Simulation summary

binary-encounter-Bethe (BEB) theory on Hartree-Fock orbitals with an ωB97M-V threshold gives gaseous RhMe (name: methylrhodium) (remark: not checked against measurements; Hartree-Fock's electronic state may differ from DFT's; a ground state's spin is unsure) a maximum total electron-impact ionization cross section of 9.36 Å² and an electron energy E$_{max}$ at peak ionization cross section of 72 eV.
rev-vdW-DF2 predicts that the reaction AlH(CH3)2* + Ti(CH3)Cl3* → AlH(CH3)2Cl* + Ti(CH3)Cl2* on Al-terminated γ-TiAl(110) (remark: this method missed its lab check) has an activation barrier with respect to the separately adsorbed reactants of 0.97 eV.
rev-vdW-DF2//r2SCAN+rVV10 predicts that the reaction AlMe3 → AlMe2* + Me* (dissociative adsorption) on TiN(100) clean surface (cell cross-section 1.16 nm² parallel to the surface) (remark: r2SCAN+rVV10 missed its lab check on barriers; its electronic state is in doubt) has an activation barrier from the adsorbed state of 1.48 eV, a transition state energy with respect to the isolated reactants of -0.31 eV and a reverse barrier height E$_b$,rev of 0.01 eV.
r2SCAN+rVV10 gives HfO$_2$ (polar orthorhombic, Pca2_1) co-doped with Al on 6.25% and Si on 3.12% of cation sites, with charge-compensating vacancies on 1.56% of the O sublattice (unstressed, disorder represented by a single Hf$_{29}$Al$_2$SiO$_{63}$ quasirandom cell) an average volume per cation of 32.65 Å3 and a d$_{polar}$, anion average, referenced to fluorite sites of 0.203 Å.
RPBE//r2SCAN+rVV10 predicts that the etch step (*O)2SiF2 + H2(g) → (*O)SiHF2 + *OH (H2 breaking the Si-O back bond; once the site has reacted with 1 HF) on hydroxylated (101) face of α-cristobalite (SiO$_2$) bearing 4.9 Q³ silanols per nm² (computational cell spanning 1.63 nm² in the surface plane) (remark: not checked against measurements) has a ΔE$_{ads}$ prior to reaction (< 0 when bound) of 0.01 eV and a reaction energy from separated reactants to product of 1.01 eV.
r2SCAN+rVV10 predicts that the ligand transfer F* + Si(CH3)4 → CH3* + SiF(CH3)3, which hands CH3 to a top Al atom (originally bonded to 2 O and 2 F) on a-Al$_2$O$_3$ surface, F surface density 7.2 nm⁻² (simulation cell with a 1.11 nm² cross-section parallel to the surface) (remark: one patch of a glass that a learned potential made; the surface is metastable, as it has a lower form) has a C-Al separation at the saddle point (bond formed in the reaction) of 1.99 Å, a Si-F separation at the saddle point (bond formed in the reaction) of 2.07 Å, a Si-C separation at the saddle point (bond broken in the reaction) of 2.55 Å and a lower bound on the magnitude of the transition-state imaginary frequency of 136 cm^-1.
ωB97X-D3(BJ) predicts that the transition state of the gas-phase protolysis SiCl4 + H2O2 → SiCl3OOH + HCl (singlet path) has a H-Cl distance (forming bond) of 1.62 Å and a forming-bond H-Cl Mayer BO of 0.44.
transition-state theory on rev-vdW-DF2//r2SCAN+rVV10 gives the reaction O-H* + HfCp2Me2 → O-Hf(C5H5)2Me* + CH4 (HfCp2Me2 = bis(cyclopentadienyl)dimethylhafnium) at a full inhibitor layer of aniline (bound by aniline + OH* → C6H6N* + H2O; 4.2 per nm²) on a-HfO$_2$ with an OH site density of 6.7 sites/nm² (in-plane cell area 1.19 nm², pressure of the gas 10 Pa) (remark: not checked against measurements; from a constrained structure, not a true saddle; one patch of a glass that a learned potential made; with estimated vibrations) a base-10 logarithm of the unimolecular rate constant from the adsorbed state in s⁻¹ at 250 °C of -46.5.
r2SCAN+rVV10 gives Cs single atom + 2 V_S (adjacent, both top layer) in free-standing 1H-MoS$_2$ monolayer (remark: not checked against measurements) a crossing barrier from the upper face to the lower face, with the landed adatom as initial state of 11.84 eV and a penetration barrier from below, relative to the landing site of 11.54 eV.
ωB97X-D3(BJ) predicts that gaseous RuOCl (name: chlorooxoruthenium) (remark: a ground state's spin is unsure) has an ω$_{harm}$ (mode 1 of 3, numbered by increasing wavenumber) of 146 cm^-1, an ω$_{harm}$ (mode 2 of 3, numbered by increasing wavenumber) of 406 cm^-1 and an ω$_{harm}$ (mode 3 of 3, numbered by increasing wavenumber) of 1024 cm^-1.
HSE06 predicts that diffusion of interstitial Si in zinc-blende gallium arsenide (F$\bar{4}$3m) (path: the lowest for long-range travel, charge +2) has a migration barrier of 1.07 eV.
transition-state theory on r2SCAN+rVV10 gives the reaction Si-O + H2O → Si-OH + H-O of one molecule with one Si-O bond in a-Al$_2$SiO$_5$ (at one 1.57 Å bond between the attacked Si (bonded to 4 O) and the leaving O (bonded to 1 Si and 1 Al, bond angle 147°), selected for its low transition state) (remark: not checked against measurements; a learned potential made the glass; other bonds change too; the search is unsure in glasses with a metal; includes the molecule's move from another atom, where it may react more easily; the attacked bond doesn't fully break; no tunnelling or back reaction) a log10 of the reaction rate constant k in s⁻¹ at 400 °C, starting from the molecular precursor state beside the bond of 8.1 and a log10 of the reaction rate constant k in s⁻¹ at 900 °C, starting from the molecular precursor state beside the bond of 10.2.